First-principles data

compound; symmetry; method; bulk modulus [GPa]; measured
ZnCdSi2Sb4; I-4; SevenNet-l3i5 (machine-learned potential); 40; -
FeRuZrSc; F-43m; HSE06; 162; -
Ba4SbCl5; Immm; MACE-MPA-0 (machine-learned potential); 24; -
BaO; F-43m; AFQMC; 54; BaO (Fm-3m): bulk modulus = 74.06 GPa (298 K, isothermal)
NiV3Ta2; R-3m; MACE-MPA-0 (machine-learned potential); 195; -
MgPb2I6; C2/m; PET-MAD-S 1.6+D3(BJ) (machine-learned potential); 13; -
CuGeAsS; R3m; PBEsol; 78; -
CaSr5GeO8; Immm; PBEsol; 98; -
B2 AlPd; -; PBEsol; 172; -
AgHgBi2As2; Pm; PBEsol; 56; -
TiNb2Ta2N5; P3m1; PBEsol; 332; -
SrAuSi; P63/mmc; HSE06; 66; -
Nb2W3C2N3; P-6m2; MACE-MPA-0 (machine-learned potential); 325; -
Al5AgNi4; P4/mmm; PBEsol; 154; -
Pb2SiGe3; Cm; HSE06; 52; -
Zr3ZnPtNiAl3; P-6; PBEsol; 143; -